Calculated properties

We ran r2SCAN on a (10-12)-oriented surface of Cr2Ru3Al (space group #164) and found that its surface energy σ is 2.54 J/m².
When a (100)-oriented surface of Mn3Co4Ge (space group #123) is calculated with r2SCAN, the surface energy σ is 2.22 J/m².
We ran r2SCAN on a (110)-oriented surface of cementite-type Co3C and found that its surface energy σ is 2.16 J/m².
We ran r2SCAN on a (10-10)-oriented surface of VCr2P3 (space group #193) and found that its surface energy σ is 1.68 J/m².
When a (001)-oriented surface of orthorhombic SrHfO3 (space group #62) is calculated with r2SCAN, the surface energy σ is 1.43 J/m².
We ran r2SCAN on a (118)-oriented surface of Sr2MgMn2As2O2 (space group #139) (remark: perhaps lowered by a distortion) and found that its surface energy σ is 1.16 J/m².
We ran r2SCAN on a (110)-oriented surface of Ni2FeSn (space group #225) and found that its surface energy σ is 1.41 J/m².
We ran r2SCAN on a (110)-oriented surface of Ti3W5Ir2 (space group #123) and found that its surface energy σ is 2.77 J/m².
When a (011)-oriented surface of MgTiTa2N4 (space group #51) is calculated with r2SCAN, the surface energy σ is 2.29 J/m².
When a (100)-oriented surface of MgMnNi4 (space group #216) is calculated with r2SCAN, the surface energy σ is 2.01 J/m².
We ran r2SCAN on the (100) surface of Ta2Fe6C (space group I4/mmm) and found that its surface energy σ is 2.41 J/m².
We ran r2SCAN+rVV10 on a (11-20)-oriented surface of AsF5 (space group #155) and found that its surface energy σ is 0.10 J/m².
We ran r2SCAN+rVV10 on a (21-30)-oriented surface of InPa2S6 (space group #147) and found that its surface energy σ is 0.68 J/m².
We ran r2SCAN on a (100)-oriented surface of Y2BC2H (space group #62) and found that its surface energy σ is 1.43 J/m².
When a (112)-oriented surface of BaSi(PO4)2 (space group #12) is calculated with r2SCAN, the surface energy σ is 0.84 J/m².
When a (101)-oriented surface of Cu4AlTe5 (space group #82) is calculated with r2SCAN+rVV10, the surface energy σ is 0.54 J/m².
We ran r2SCAN on a (110)-oriented surface of Al2O3 (space group #83) and found that its surface energy σ is 0.92 J/m². Experimentally, Al2O3 (phase not stated) has a mean surface energy of 0.905 J/m² (polycrystal).
When the (100) surface of LuInF6 (space group Fm-3m) is calculated with r2SCAN, the surface energy σ is 0.74 J/m².
We ran r2SCAN+rVV10 on the (301) surface of K2HgSnTe4 (space group I-42m) and found that its surface energy σ is 0.39 J/m².
When a (10-1)-oriented surface of CrMoO3 (space group #13) is calculated with r2SCAN+U, the surface energy σ is 1.52 J/m².
We ran r2SCAN on a (010)-oriented surface of KFeO2 (space group #43) and found that its surface energy σ is 0.74 J/m².
We ran r2SCAN on a (010)-oriented surface of HfFe (space group #63) and found that its surface energy σ is 1.69 J/m².
We ran r2SCAN on a (111)-oriented surface of MnRhB (space group #62) and found that its surface energy σ is 2.06 J/m².
When a (101)-oriented surface of Ti3Nb2Fe3Ru2Sb5 (space group #44) is calculated with PBEsol, the surface energy σ is 1.75 J/m².